HSEsol+SOC gives tetragonal Cd₄Sb₂Te (space group I4/mmm, #139) a density of states within about 0.2 eV of the Fermi level of 0.411 states/eV per atom.

DFT (PBEsol) predicts that hexagonal Sr-Pt-Cu compound Sr₂PtCu (space group P6₃/mmc, #194) ((0001)-plane biaxial strain: +1.5%) has a density of states within about 0.2 eV of the Fermi level of 0.671 states/eV per atom, an energy relative to the unstrained cell of 4.454 meV/atom and a mean in-plane stress, positive in tension of 1.486 GPa.